Calculated properties

compound & space group & method & real dielectric function ε_1(633 nm) & imaginary dielectric function ε_2(633 nm) \\
\hline
tetragonal SrCu9Si4 & I4/mcm, no. 140 & DFT-r2SCAN & 3.4 & 27 \\
orthorhombic Ta5Nb6Sb & Immm, no. 71 & DFT-r2SCAN & -5.4 & 18 \\
tetragonal SrMg2AuGa & I4mm, no. 107 & DFT-r2SCAN & -13 & 17 \\
tetragonal CaYRhPd & P4mm, no. 99 & DFT-r2SCAN & -8.8 & 10 \\
triclinic Au7Ga5 & P-1, no. 2 & DFT-r2SCAN & -18 & 24 \\
Y2PtB10 & Pbam & DFT-r2SCAN & 6.5 & 11 \\
rhombohedral YMo6Te8 & R-3, no. 148 & r2SCAN+rVV10 & 17 & 12 \\
Y2AgS & Cmcm & DFT-r2SCAN & -8.6 & 9.3 \\